DFT results

[r²SCAN] amorphous InGaZnO4 with a low mass density of 5.24 g cm⁻³, O atom (bonded to 2 In and 1 Ga; 3.02 Å from the defect) at an O vacancy holding two H (charge +2; as one H on metal and a hydroxyl; the missing O was bonded to 2 In and 2 Zn; nearest metals Zn at 1.9 Å, Zn at 2.0 Å, In at 2.3 Å, In at 2.7 Å and Ga at 3.5 Å) (remark: such values missed their lab check; a learned potential made the glass): quadrupole coupling C_Q of ¹⁷O = 4.88 MHz, field-gradient asymmetry η = 0.23
[scalar-relativistic PBE0] an isolated pair of neutral Sb and Re atoms, lowest electronic state found, relative to the separate atoms (remark: not checked against measurements): interaction energy (0.4 Å apart) = 8336.6 eV, interaction energy (0.45 Å apart) = 5767.8 eV, interaction energy (0.5 Å apart) = 4122.3 eV, interaction energy (0.6 Å apart) = 2258.3 eV, interaction energy (0.7 Å apart) = 1293.0 eV, interaction energy (0.8 Å apart) = 762.1 eV
[optB88-vdW//rev-vdW-DF2] CCHCHCHC* → CHCHCHC* + C* on Al-terminated θ-CuAl2(001) (remark: the same calculation in rev-vdW-DF2 missed its lab check): activation barrier from the adsorbed reactant = 1.32 eV
[r²SCAN] β-silicon nitride (P63/m), C at the Si position, charge -2, C1 symmetry, local vibrational mode: the 2nd highest of 2 found about its light atoms, in a phonon gap (remark: the defect has a further local mode, which wasn't calculated; may lie within the host's longitudinal optical band): share of the mode's kinetic energy (on the defect's C) = 0.24, share of the mode's kinetic energy (on an N 1.51 Å from the defect's C, the higher in share of 2 such) = 0.16, share of the mode's kinetic energy (on an N 1.53 Å from the defect's C) = 0.12, share of the mode's kinetic energy (on a nearby Si, the higher in share of 2 such) = 0.09, share of the mode's kinetic energy (on a nearby N) = 0.07, share of the mode's kinetic energy (on a nearby Si, the lower in share of 2 such) = 0.07
[r²SCAN] Ru (P63/mmc), jump of one solute In atom into a neighboring Ru vacancy, 2.7 Å jump with fractional vector 1, 1, 0 (remark: not checked against measurements): energy barrier = 0.96 eV
[r2SCAN+rVV10] a-HfO2 with an OH site density of 6.7 sites/nm², reaction O-H* + Hf(MeCp)2Me(OMe) → O-Hf(MeCp)2(OMe)* + CH4 (Hf(MeCp)2Me(OMe) = methoxo(methyl)bis(methylcyclopentadienyl)hafnium) at a full inhibitor layer of butanethiol (bound by BuSH + OH* → C4H9S* + H2O; 3.3 per nm²), simulation cell cross-section 1.19 nm² (remark: a surface atom is drawn up, over an unknown barrier; an unconfirmed saddle; one patch of a glass that a learned potential made): reacting H-C distance at the transition state = 1.51 Å, reacting Hf-O distance at the transition state = 2.31 Å, reacting O-H distance at the transition state = 1.12 Å, reacting Hf-C distance at the transition state = 2.53 Å
[r²SCAN] ScRhSi (Pnma), r2SCAN structure, axes b < a < c: ballistic conductance per area (across the (111) plane) = 0.321 ×10¹⁵ S/m²
[harmonic transition-state theory on optB88-vdW//rev-vdW-DF2] SiI3CH3 dissociation into CH3 and SiI3 on the Si-terminated (011) surface of PtSi (lattice axes b < a < c) (remark: the same calculation in rev-vdW-DF2 missed its lab check on barriers; only an estimate, as no saddle converged; further bonds break past the saddle): log10 of the forward rate constant in s⁻¹ (200 °C) = -2.2, log10 of the forward rate constant in s⁻¹ (300 °C) = 0.5, log10 of the forward rate constant in s⁻¹ (400 °C) = 2.4, log10 of the reaction probability per collision from the gas (300 °C) = -10.1